Computed values

Within EV93, a (110)-cut slab of Sr2CaMg3 (around 9 Å in thickness, indices relative to the ordered structure's axes, outermost Ca exchanged for Ba) is found to have a density of states within about 0.2 eV of the Fermi energy of 1.149 states/eV per atom.
Within r²SCAN+D3(BJ)-ATM+SOC, neutral v_Sb in Ca4Au3Sb [I4/mmm, tetragonal] (32 atoms/cell) is found to have a density of states within about 0.4 eV of the Fermi energy of 0.460 states/eV per atom.
Neutral H_i in BaCuZnAl [R3m, rhombohedral] (32 atoms/cell) was studied in DFT (r2SCAN), where its max. displacement of host atoms equals 0.161 Å.
A neutral Mo interstitial in MoO2Cl2 [Cc] (30-atom cell) was studied in HISS (remark: doubtful), where its computed largest spacing between adjacent energy levels near the Fermi level equals 1.619 eV.
The (11-20) facet of SrZnBiH [P3m1, trigonal] (slab thickness = 6.7 Å) was studied in HSE12, where its computed VBM–CBM gap equals 2.1 eV.
Within DFT-PBEsol, neutral v_Se (site 3 of 5) in a sheet of ordered Hf0.6Zr0.4Se2 (30 atoms/cell) is found to have a WF of 4.8 eV.
A neutral In vacancy in BaMg2AgIn [I4mm] (45-atom cell, from the pure elements) was studied in DFT (LDA) (remark: doubtful: it includes the strain energy of another functional's geometry), where its formation enthalpy equals 1.2 eV.
Within DFT (LDA), Pt substituting for Pd in Pd6S [P-31c] (1 in 36) (remark: doubtful: it includes the strain energy of another functional's geometry) is found to have a substitution energy E_sub of 0.2 eV.
Within MS-B86bl, ZrNb2Ti3Ge2Si [Amm2, orthorhombic] (remark: doubtful: it includes the strain energy of another functional's geometry) is found to have a ΔH_mix relative to Zr3Ti3Ge2Si (P-62m) and Nb3Ti3Ge2Si (P-62m) of -10.05 meV atom⁻¹.
Within PBEsol+D3(BJ), Sb_Se (site 2 of 4) in PbCd5Se6 [R3, rhombohedral] (1 out of 24) (remark: doubtful: it includes the strain energy of another functional's geometry) is found to have a substitution energy E_sub of 1.8 eV.
Within hybrid DFT (HSE06), In substituting for Zn in BeZnSi2P4 [I-4] (1 in 5) (remark: doubtful: it includes the strain energy of another functional's geometry) is found to have a substitution energy E_sub of 1.7 eV.
Te_Ta in cubic double perovskite Sr2AlTaO6 (1 out of 4) was studied in DFT-PBEsol, where its total spin moment per cell equals 0.999 Bohr magnetons and its highest spin moment of any atom equals 0.233 Bohr magnetons.
Within mBEEF, Ta3Nb2Au [P4/mmm, tetragonal] is found to have a density of states within about 0.4 eV of the Fermi energy of 0.945 states/eV per atom.
Within DFT (r2SCAN), I_Se (site 1 of 3) in Cs2GeSe3 [C2/m, monoclinic] (1 out of 18) is found to have a total spin moment per cell of 1 Bohr magnetons and a highest spin moment of any atom of 0.125 Bohr magnetons.
Within hybrid DFT (HSE06), Fe5Al3 [Cmmm] is found to have a computed VBM–CBM gap of 0.0 eV.
Within MACE-MPA-0 (machine-learned potential), HfGeO4 [I41/amd, tetragonal] is found to have a ΔEf of -2.8 eV per atom.
Within hybrid DFT (HSE06), the (010) facet of Fe2PtNi4 [Cm, monoclinic] (slab thickness = 3.9 Å) is found to have a total magnetic moment per atom of 1.5 μB per atom.
Within DFT-PBEsol, Pt substituting for Ni in Zr4NiP [P4/mcc] (12.5% Pt) is found to have a density of states within about 0.4 eV of the Fermi energy of 0.909 states/eV per atom.
S_C (site 3 of 3) in TaNb5C6 [R32, rhombohedral] (1 out of 12) was studied in DFT (r2SCAN), where its substitution energy E_sub equals 0.9 eV.
I_S (site 4 of 6) in a sheet of Sb3AsS6 (1 out of 18) was studied in DFT-PBEsol, where its WF equals 4.5 eV.
Within hybrid DFT (HSE06), Na_Cd in Cd2GeAs4 [Pnma, orthorhombic] (1 out of 8) (remark: doubtful: it includes the strain energy of another functional's geometry) is found to have a substitution energy E_sub of 0.2 eV.
The (100) facet of HfCuGe2 [P4/nmm, tetragonal] (slab thickness = 9.4 Å) was studied in hybrid DFT (HSE06), where its density of states within about 0.2 eV of the Fermi energy equals 0.365 states/eV per atom.
Within DFT (r2SCAN), a neutral Ag interstitial in Au4Ag7Sb [C2/m] (36-atom cell, from the pure elements) is found to have a formation enthalpy of 2.1 eV.
Within DFT (r2SCAN), P_Cd in cinnabar CdTe (1 out of 12) is found to have a computed largest spacing between adjacent energy levels near the Fermi level of 0.301 eV and a computed electronic gap between occupied and empty levels of 0.301 eV. Experimentally, undoped CdTe (phase not stated) has a band gap of 1.44 eV (298 K, one of two polymorphs).